Simulation summary

- Cs2AuCl (Fm-3m): PET-OMat-S (machine-learned potential) formation energy from the elements -1.18 eV atom⁻¹
- TiVC2 (R3m): SevenNet-0 (machine-learned potential) bulk modulus B0 281 GPa
- LiRhS2 (P-3m1): DFT-PBEsol Debye temperature from elastic wave velocities 395.8 K
- beta-MoSi2 (P6222), +1.8% shear strain between [1-100] and [0001]: DFT-r2SCAN mean distance to the closest neighbouring atom 2.546 Å, minimum first-shell distance around Si 2.537 Å, distance from Si to its farthest first-shell neighbor 2.678 Å